Crystal  Case  Method  Remark  Result
amorphous In-Ga-Zn-O (In:Ga:Zn = 3:1:1)  O atom (bonded to 3 In and 1 Zn at 2.10 to 2.23 Å), quenched sample no. 8, free of defects  HSE06 on r²SCAN geometries  such values missed their lab check; a learned potential made the glass  C_Q (e²qQ/h) of ¹⁷O -2.84 MHz
amorphous In-Ga-Zn-O (In:Ga:Zn = 2:3:1)  O atom (bonded to 1 In and 2 Ga; 3.39 Å from the defect) at an O vacancy with one H 2.9 Å away (charge -1; as H on metal; the missing O was bonded to 1 In and 2 Ga; the metals nearest to the vacant site are Ga at 1.4 Å, Ga at 1.6 Å, In at 2.2 Å, Ga at 2.8 Å and Ga at 3.5 Å)  r2SCAN  such values missed their lab check; a learned potential made the glass; metals trap two of the electrons, and in HSE06 such forms are almost never as stable as charge +1  C_Q (e²qQ/h) of ¹⁷O 5.09 MHz; asymmetry ηQ of the quadrupole coupling tensor 0.39
amorphous In-Ga-O with In:Ga = 2:1  O atom (bonded to 3 In and 1 Ga; 3.99 Å from the defect) (the lower in coupling of 2 such) at interstitial H (charge -1; as H on metal; nearest metals Ga at 1.6 Å, In at 2.5 Å, In at 2.8 Å, In at 3.0 Å and Ga at 3.2 Å)  LAK on r²SCAN geometries  such values missed their lab check; a learned potential made the glass; usually not the lowest form at this charge  C_Q (e²qQ/h) of ¹⁷O -2.79 MHz
amorphous In-Ga-Zn oxide (In:Ga:Zn = 1:2:1)  O atom (bonded to 2 In, 1 Ga and 1 Zn; 2.97 Å from the defect) at interstitial H (charge -1; as a hydroxyl; nearest metals Ga at 2.5 Å, In at 2.7 Å, In at 3.0 Å, Ga at 3.1 Å and Zn at 3.1 Å)  HSE06 on r²SCAN geometries  such values missed their lab check; a learned potential made the glass; it may ionize in a larger cell; metals trap two of the electrons, and in HSE06 such forms are almost never as stable as charge +1  C_Q (e²qQ/h) of ¹⁷O 2.66 MHz
amorphous In-Zn-O with In:Zn = 5:1  O atom (bonded to 3 In and 1 Zn; 2.64 Å from the defect) at an O vacancy holding one H (charge +1; as H on metal; the missing O was bonded to 3 In and 1 Zn; nearest metals In at 1.8 Å, In at 2.0 Å, Zn at 2.2 Å, In at 2.4 Å and In at 3.4 Å)  HSE06 on r²SCAN geometries  such values missed their lab check; a learned potential made the glass; includes a lasting rearrangement of the glass  C_Q (e²qQ/h) of ¹⁷O 1.82 MHz
amorphous In-Zn oxide (In:Zn = 2:1)  O atom (bonded to 2 In and 2 Zn; 3.68 Å from the defect) at interstitial H (charge +1; as a hydroxyl; nearest metals Zn at 2.4 Å, Zn at 2.6 Å, In at 2.7 Å, In at 2.9 Å and In at 2.9 Å)  r2SCAN  such values missed their lab check; a learned potential made the glass  C_Q (e²qQ/h) of ¹⁷O 5.43 MHz; asymmetry ηQ of the quadrupole coupling tensor 0.71
amorphous InGaZnO4  O atom (bonded to 2 In and 1 Ga; 3.41 Å from the defect) at an O vacancy with one H 4.0 Å away (charge -1; as H on metal; the missing O was bonded to 1 In, 1 Ga and 1 Zn; the metals nearest to the vacant site are Ga at 1.4 Å, In at 1.7 Å, Zn at 2.2 Å, Zn at 3.3 Å and In at 3.5 Å)  LAK on r²SCAN geometries  such values missed their lab check; a learned potential made the glass; metals trap two of the electrons, and in HSE06 such forms are almost never as stable as charge +1  C_Q (e²qQ/h) of ¹⁷O 3.57 MHz
amorphous In-Ga-Zn-O (In:Ga:Zn = 3:2:1)  O atom (bonded to 1 Ga and 2 Zn; 2.79 Å from the defect) at an O vacancy (charge 0; the missing O was bonded to 2 In, 1 Ga and 1 Zn; nearest metals Ga at 1.5 Å, In at 2.1 Å, In at 2.6 Å, Zn at 2.9 Å and Zn at 3.0 Å)  LAK on r²SCAN geometries  such values missed their lab check; a learned potential made the glass  C_Q (e²qQ/h) of ¹⁷O -2.90 MHz
amorphous Ga-Zn-O with Ga:Zn = 2:1  O atom (bonded to 3 Ga at 1.79 to 2.02 Å), quenched sample no. 6, free of defects  HSE06 on r²SCAN geometries  such values missed their lab check; a learned potential made the glass  C_Q (e²qQ/h) of ¹⁷O 5.37 MHz
amorphous In-Ga-Zn oxide (In:Ga:Zn = 10:1:1)  O atom (bonded to 3 In; 3.99 Å from the defect) at an O vacancy (charge +2; the missing O was bonded to 2 In and 1 Zn; nearest metals Zn at 2.2 Å, In at 2.3 Å, In at 2.9 Å, Ga at 3.0 Å and In at 3.6 Å)  LAK on r²SCAN geometries  such values missed their lab check; a learned potential made the glass  C_Q (e²qQ/h) of ¹⁷O 3.71 MHz
amorphous Ga-Zn-O with Ga:Zn = 5:1  O atom (bonded to 3 Ga; 2.91 Å from the defect) at an O vacancy (charge +2; the missing O was bonded to 3 Ga; nearest metals Ga at 2.2 Å, Ga at 2.3 Å, Ga at 2.4 Å, Ga at 2.9 Å and Ga at 3.3 Å)  LAK on r²SCAN geometries  such values missed their lab check; a learned potential made the glass  C_Q (e²qQ/h) of ¹⁷O 5.91 MHz
amorphous In-Ga-O with In:Ga = 3:1  O atom (bonded to 4 In; 2.70 Å from the defect) at interstitial H (charge -1; as H on metal; nearest metals In at 1.7 Å, In at 2.0 Å, In at 3.0 Å, In at 3.3 Å and In at 3.4 Å)  LAK on r²SCAN geometries  such values missed their lab check; a learned potential made the glass; usually not the lowest form at this charge  C_Q (e²qQ/h) of ¹⁷O -2.99 MHz
amorphous In-Ga-Zn-O (In:Ga:Zn = 1:4:1)  O atom (bonded to 3 Ga; 3.74 Å from the defect) at interstitial H (charge -1; as a hydroxyl; nearest metals Ga at 2.5 Å, In at 2.7 Å, In at 2.8 Å, In at 3.2 Å and Ga at 3.2 Å)  LAK on r²SCAN geometries  such values missed their lab check; a learned potential made the glass; metals trap two of the electrons, and in HSE06 such forms are almost never as stable as charge +1  C_Q (e²qQ/h) of ¹⁷O 4.73 MHz
amorphous In-Zn oxide (In:Zn = 1:3)  O atom (bonded to 2 In and 2 Zn; 2.64 Å from the defect) at interstitial H (charge -1; as H on metal; nearest metals Zn at 1.7 Å, In at 1.9 Å, Zn at 2.2 Å, In at 2.5 Å and Zn at 2.9 Å)  HSE06 on r²SCAN geometries  such values missed their lab check; a learned potential made the glass; usually not the lowest form at this charge  C_Q (e²qQ/h) of ¹⁷O -2.57 MHz
amorphous In-Ga-O with In:Ga = 1:1  O atom (bonded to 3 In and 1 Ga at 1.86 to 2.35 Å), quenched sample no. 8, free of defects  HSE06 on r²SCAN geometries  such values missed their lab check; a learned potential made the glass; the sign means little, as η is near 1  C_Q (e²qQ/h) of ¹⁷O 2.17 MHz
amorphous In2O3  O atom (bonded to 4 In; 2.77 Å from the defect) at interstitial H (charge -1; as H on metal; nearest metals In at 1.7 Å, In at 2.2 Å, In at 2.6 Å, In at 2.8 Å and In at 2.9 Å)  r2SCAN  such values missed their lab check; a learned potential made the glass; usually not the lowest form at this charge  C_Q (e²qQ/h) of ¹⁷O -1.75 MHz; asymmetry ηQ of the quadrupole coupling tensor 0.21
amorphous Ga2O3  O atom (bonded to 3 Ga; 2.61 Å from the defect) at an O vacancy holding one H (charge -1; as H on metal; the missing O was bonded to 3 Ga; nearest metals Ga at 1.9 Å, Ga at 2.0 Å, Ga at 2.2 Å, Ga at 3.0 Å and Ga at 3.2 Å)  HSE06 on r²SCAN geometries  such values missed their lab check; a learned potential made the glass; metals trap two of the electrons  C_Q (e²qQ/h) of ¹⁷O 5.60 MHz
amorphous In-Zn-O with In:Zn = 1:2  O atom (bonded to 1 In and 3 Zn; to 1 In and 2 Zn without the defect; 3.61 Å from the defect) at an O vacancy with two H 4.1 and 4.2 Å away (charge 0; as two H on metals; the missing O was bonded to 4 In; the metals nearest to the vacant site are In at 2.3 Å, In at 2.6 Å, In at 2.6 Å, In at 2.8 Å and Zn at 3.0 Å)  r2SCAN  such values missed their lab check; a learned potential made the glass  C_Q (e²qQ/h) of ¹⁷O -1.29 MHz; asymmetry ηQ of the quadrupole coupling tensor 0.79
amorphous In-Zn-O with In:Zn = 1:5  O atom (bonded to 2 In and 2 Zn; 3.57 Å from the defect) at an O vacancy (charge 0; the missing O was bonded to 1 In and 3 Zn; nearest metals In at 2.1 Å, Zn at 2.2 Å, Zn at 2.5 Å, Zn at 2.7 Å and Zn at 3.1 Å)  HSE06 on r²SCAN geometries  such values missed their lab check; a learned potential made the glass; it may ionize in a larger cell  C_Q (e²qQ/h) of ¹⁷O 2.63 MHz
amorphous In-Ga-O with In:Ga = 1:5  O atom (bonded to 3 Ga; 3.13 Å from the defect) at interstitial H (charge -1; as H on metal; nearest metals Ga at 1.6 Å, Ga at 1.9 Å, Ga at 2.6 Å, Ga at 2.9 Å and Ga at 3.0 Å)  r2SCAN  such values missed their lab check; a learned potential made the glass; usually not the lowest form at this charge  C_Q (e²qQ/h) of ¹⁷O 6.40 MHz; asymmetry ηQ of the quadrupole coupling tensor 0.40
amorphous In-Ga-Zn-O (In:Ga:Zn = 1:1:4)  O atom (bonded to 1 In and 3 Zn; to 2 In and 2 Zn without the defect; 3.55 Å from the defect) at interstitial H (charge -1; as a hydroxyl; nearest metals Ga at 2.4 Å, Ga at 2.6 Å, Ga at 2.6 Å, Zn at 2.7 Å and Zn at 2.8 Å)  r2SCAN  such values missed their lab check; a learned potential made the glass; it may ionize in a larger cell; metals trap two of the electrons, and in HSE06 such forms are almost never as stable as charge +1; includes a lasting rearrangement of the glass  C_Q (e²qQ/h) of ¹⁷O -2.25 MHz; asymmetry ηQ of the quadrupole coupling tensor 0.65
amorphous Ga-Zn-O with Ga:Zn = 1:1  O atom (bonded to 2 Ga and 2 Zn; 3.06 Å from the defect) at an O vacancy holding two H (charge 0; as two H on metals; the missing O was bonded to 2 Ga and 1 Zn; nearest metals Ga at 1.8 Å, Zn at 2.0 Å, Zn at 3.0 Å, Zn at 3.1 Å and Ga at 3.2 Å)  HSE06 on r²SCAN geometries  such values missed their lab check; a learned potential made the glass; includes a lasting rearrangement of the glass  C_Q (e²qQ/h) of ¹⁷O 2.73 MHz
amorphous In-Ga-O with In:Ga = 1:2  O atom (bonded to 3 Ga at 1.86 to 2.07 Å), quenched sample no. 4, free of defects  r2SCAN  such values missed their lab check; a learned potential made the glass; the sign means little, as η is near 1  C_Q (e²qQ/h) of ¹⁷O 5.47 MHz; asymmetry ηQ of the quadrupole coupling tensor 0.99
amorphous Ga-Zn-O with Ga:Zn = 1:2  O atom (bonded to 4 Zn; 3.97 Å from the defect) at an O vacancy (charge 0; the missing O was bonded to 4 Zn; nearest metals Zn at 1.7 Å, Zn at 1.8 Å, Zn at 2.0 Å, Zn at 3.1 Å and Zn at 3.3 Å)  LAK on r²SCAN geometries  such values missed their lab check; a learned potential made the glass  C_Q (e²qQ/h) of ¹⁷O -1.85 MHz
amorphous Ga-Zn-O with Ga:Zn = 1:5  O atom (bonded to 3 Ga at 1.86 to 2.11 Å), quenched sample no. 6, free of defects  r2SCAN  such values missed their lab check; a learned potential made the glass  C_Q (e²qQ/h) of ¹⁷O 3.91 MHz; asymmetry ηQ of the quadrupole coupling tensor 0.72
amorphous In-Ga-Zn-O (In:Ga:Zn = 2:1:2)  O atom (bonded to 1 Ga and 3 Zn; 3.19 Å from the defect) at an O vacancy holding one H (charge -1; as H on metal; the missing O was bonded to 1 Ga and 3 Zn; nearest metals Zn at 1.7 Å, Ga at 2.1 Å, Zn at 2.5 Å, Zn at 2.8 Å and In at 2.8 Å)  r2SCAN  such values missed their lab check; a learned potential made the glass; it may ionize in a larger cell; metals trap two of the electrons, and in HSE06 such forms are almost never as stable as charge +1  C_Q (e²qQ/h) of ¹⁷O 4.12 MHz; asymmetry ηQ of the quadrupole coupling tensor 0.44
amorphous In-Ga-Zn oxide (In:Ga:Zn = 1:3:6)  O atom (bonded to 1 In, 1 Ga and 2 Zn; to 1 In, 1 Ga and 1 Zn without the defect; 2.96 Å from the defect) at an O vacancy (charge +2; the missing O was bonded to 1 In and 3 Zn; nearest metals Zn at 2.0 Å, Zn at 2.0 Å, In at 2.4 Å, Zn at 2.5 Å and Zn at 2.9 Å)  HSE06 on r²SCAN geometries  such values missed their lab check; a learned potential made the glass; the sign means little, as η is near 1  C_Q (e²qQ/h) of ¹⁷O -3.48 MHz
amorphous In-Ga-Zn oxide (In:Ga:Zn = 2:1:3)  O atom (bonded to 2 In, 1 Ga and 1 Zn; 3.84 Å from the defect) at interstitial H (charge +1; as a hydroxyl; nearest metals Zn at 2.4 Å, Ga at 2.4 Å, In at 2.4 Å, Zn at 2.6 Å and In at 2.7 Å)  HSE06 on r²SCAN geometries  such values missed their lab check; a learned potential made the glass; includes a lasting rearrangement of the glass  C_Q (e²qQ/h) of ¹⁷O 2.65 MHz
amorphous In-Ga-Zn oxide (In:Ga:Zn = 5:1:6)  O atom (bonded to 3 In and 1 Zn; 3.06 Å from the defect) at an O vacancy holding one H (charge -1; as H on metal; the missing O was bonded to 2 In and 2 Zn; nearest metals Zn at 1.8 Å, In at 1.9 Å, In at 1.9 Å, Zn at 2.5 Å and Zn at 3.1 Å)  HSE06 on r²SCAN geometries  such values missed their lab check; a learned potential made the glass; the structure isn't a minimum in HSE06; metals trap two of the electrons, and in HSE06 such forms are almost never as stable as charge +1  C_Q (e²qQ/h) of ¹⁷O -2.18 MHz